DFT results

[PBE0-D3(BJ)//ωB97X-D3(BJ)] the gas-phase dissociation NH2Cl → NHCl + H (remark: not checked against measurements): bond dissociation energy at 0 K = 3.72 eV
[ωB97M-V//ωB97X-D3(BJ)] the gas-phase dissociation NHBr2 → NBr2 + H (remark: not checked against measurements): bond dissociation energy at 0 K = 3.53 eV
[B2GP-PLYP-D3(BJ)//ωB97X-D3(BJ)] the gas-phase dissociation iPrOH → CH3CHOH + CH3, parent molecule: isopropanol (remark: not checked against measurements): bond dissociation energy at 0 K = 3.55 eV
[CCSD(T)//ωB97X-D3(BJ)] removal of one hydrogen atom from an isolated CoH2F molecule to leave CoHF (remark: not checked against measurements; some of this molecule's thresholds have a large triples correction; a ground state's spin is unsure; a species has a lower, rearranged form): bond dissociation energy at 0 K = 0.93 eV